COS on unpassivated, bare W(110), coverage 0.88 per nm², reacted: split into CO (on W) and S (on W), 1 S-C bond opened
functional: vdW-DF2
remark: the same calculation in r2SCAN+rVV10 missed its lab check; other products may be lower
reactive adsorption energy from the gas (negative if exothermic): -3.77 eV

zircon-type HfO4Si, Al at the Si position (Al_{Si}), charge +1, spin 1, about C2 symmetry, nucleus: Si with 4 O at 1.62 to 1.63 Å, 3.27 Å from the atom with the most spin, mean of 2 alike
functional: PBEsol on HSE06 geometries
remark: a lower, rearranged state exists; not a gapped ground state in this method
net spin on the atom (in its Voronoi cell): -0.001 electrons

clean Mo(110), reaction Mo(MeCp)(CO)2(NO) → O* + C8H7MoNO2* (Mo(MeCp)(CO)2(NO) = dicarbonyl(methylcyclopentadienyl)(nitrosyl)molybdenum) at a full inhibitor layer of butanethiol (bound by BuSH → C4H9S* + ½ H2; 5.9 per nm²), cell footprint 1.54 nm², gas pressure set to 10 Pa
functional: transition-state theory on rev-vdW-DF2//r2SCAN+rVV10
remark: not checked against measurements; from a constrained structure, not a true saddle; the top may be a constrained point on the way into the layer; with estimated vibrations
Arrhenius activation energy of the reaction from the adsorbed state (250 °C): 4.04 eV
log10 of the rate constant of the reaction from the adsorbed state in s⁻¹ (250 °C): -28.9
log10 of the reaction probability per collision (250 °C): -44.2

single interstitial Ge atom in a-Si3N4, Fermi energy at midgap
functional: PBEsol on r2SCAN geometries
remark: not checked against measurements; a learned potential made the glass; no lower charge was tried; the guest binds to a flaw of the glass in some cells
most stable charge state: 0.00 e

the gas-phase reaction SnH3(NHMe) → SnH4 + HN=CH2
functional: PBE0-D3(BJ)
remark: not checked against measurements
activation enthalpy at 298 K (one step): 261.9 kJ/mol
activation entropy at 298 K and 1 bar (one step): -14 J/(mol K)

H-covered Si0.5Ge0.5(100)-(2×1) in which both atoms of every dimer carry one H each, reaction Si2H6 → SiH2(SiH3)* + H* (opening one of the surface's Si-Ge bonds), simulation cell cross-section 1.22 nm²
functional: ωB97M-V//r2SCAN+rVV10
remark: not checked against measurements; one random arrangement of the alloy
reaction energy (from the separated reactants to the adsorbed products): -0.48 eV

silicon on the hafnium sublattice at the 90-degree head-to-tail (011) domain wall in Pca21-phase Hf0.5Zr0.5O2, a twin that exchanges b and c, by the operation (a,c,b), cations ordered in planes that alternate along a, charge 0, defect at (0, 0, 0) of the non-polar parent's cell, one defect per 75 Å² of wall
functional: r2SCAN on r2SCAN+rVV10 geometries
remark: not checked against measurements
size of its energy difference between the two domains: 0.001 eV

gaseous CHBr3, name: tribromomethane
functional: B2GP-PLYP-D3(BJ)//ωB97X-D3(BJ)
remark: not checked against measurements
adiabatic ionization energy (the cation is rearranged): 10.07 eV
adiabatic electron affinity: 1.08 eV
anion vertical detachment energy: 2.92 eV